Calculated properties

compound & symmetry & system & method & remark & formation enthalpy [eV atom⁻¹] \\
\hline
HfSnSeS₃ & - & 2D sheet & SCAN & doubtful: it includes the strain energy of another functional's geometry & -0.99 \\
Ta₂ZrPtSe₈ & C2 & - & r2SCAN & doubtful: it includes the strain energy of another functional's geometry & -0.85 \\
Al₂GaPAs₂ & P1 & - & PBE & - & -0.47 \\
ordered Cs₀.₅K₁.₅S₃ & Cm & - & PET-OMAD-S+D3(BJ) (machine-learned potential) & - & -1.02 \\
Mo₃SeS₅ & Cm & 2D sheet, number of layers: 1 & vdW-DF-cx & doubtful: it includes the strain energy of another functional's geometry & -0.93 \\
Pb₃CdTe₄ & C2/m & - & PBEsol & - & -0.33 \\
Rb₂KAsCl₆ & Fm3̄m & - & PBEsol & - & -1.51 \\
ordered Ta₀.₁₂₅Nb₀.₈₇₅N & Pmm2 & - & SevenNet-l3i5 (machine-learned potential) & - & -1.08 \\
Sr2N & R-3m & - & LDA & doubtful: it includes the strain energy of another functional's geometry & -0.80 \\
Cd₂ZnS₂Se & P3m1 & - & LDA & doubtful: it includes the strain energy of another functional's geometry & -0.63 \\
TiMoN₂ & P6̄m2 & - & PBEsol & - & -1.24 \\
Ga2AlInO6 & Cm & - & PBE & - & -2.03 \\
CaAlGa₃O₇ & P1 & - & PBE & - & -2.31 \\
Co2PtPdNi8 & Pm & - & PBE & - & 0.00 \\
ordered In₀.₅Ga₀.₅Sb & Cm & - & r2SCAN & - & 0.02 \\
ordered GaP₀.₂As₀.₈ & R3m & - & WC & doubtful: it includes the strain energy of another functional's geometry & -0.33 \\